Calculated properties

| formula | symmetry | case | functional | remark | result |
|---|---|---|---|---|---|
| Cu2SiS2Te | Imm2 | at 16 GPa | HSE06 | - | calculated band gap 1.55 eV |
| rock-salt BaO | Fm-3m | +0.5% biaxial strain in the (110) plane | PBEsol | - | volume 21.1 Å³ per atom |
| orthorhombic Y$_{2}$AlN$_{3}$ | Immm | ε$_{biax}$ = +0.8% in the (010) plane | PBEsol | without LO-TO splitting | top optical phonon 569 cm⁻¹ |
| Rh2CuGa | Fm-3m | - | r2SCAN | - | volume 13.1 Å³ per atom |
| D019 WCo$_{3}$ | - | - | PBEsol+SOC | - | net moment 0.21 μB per atom |
| trigonal SnGeSiO$_{6}$ | P312 | ε$_{biax}$ = -1.5% in the (0001) plane | rigid-ion Morse (force field) | without LO-TO splitting | top optical phonon 928 cm⁻¹ |
| tetragonal Sc$_{3}$FeRh$_{2}$ | P4/mmm | - | HSE03 | doubtful | bulk modulus 113 GPa |
| trigonal RbYS$_{2}$ | P-3m1 | with the lattice vectors of RbScS$_{2}$ | HLE16 | - | calculated smallest direct gap 3.374 eV |
| VPdNi2Ge2 | P4mm | at 15 GPa | PET-OMAD-S (machine-learned potential) | without LO-TO splitting | top optical phonon 341 cm⁻¹ |
| orthorhombic ordered KBr$_{0.25}$Cl$_{0.75}$ | Imm2 | - | r2SCAN | - | volume 40.1 Å³ per atom |
| IrPtAl2 | P4/mmm | - | MACE-MPA-0 (machine-learned potential) | - | shear modulus (Hill average) 85.35 GPa; Young's modulus (Hill average) 229.5 GPa; elastic constant C11 347.2 GPa; elastic constant C12 169.4 GPa; elastic constant C13 210.2 GPa; elastic constant C33 342.1 GPa |
| tetragonal YNbSi | P4/nmm | - | HISS | - | lowest optical phonon at the zone centre (negative if imaginary) 130.4 cm⁻¹ |
| tetragonal CuHg$_{2}$GaS$_{4}$ | I-4 | - | PBEsol | - | shear modulus (Hill average) 24.21 GPa; Young's modulus (Hill average) 65.32 GPa; elastic constant C11 92.82 GPa; elastic constant C12 63.65 GPa; elastic constant C13 62.09 GPa; elastic constant C33 87.29 GPa |
| hexagonal Mo$_{4}$GaGeC$_{2}$ | P-6m2 | - | PBEsol | - | resistivity at 300 K 29.8 μΩ cm |
| rhombohedral RuPt | R-3m | - | r2SCAN | without LO-TO splitting | top optical phonon 274 cm⁻¹ |
| monoclinic InHgBi$_{2}$Sb$_{2}$ | Pm | - | PET-OMat-S (machine-learned potential) | - | lowest optical phonon at the zone centre (negative if imaginary) 29.91 cm⁻¹ |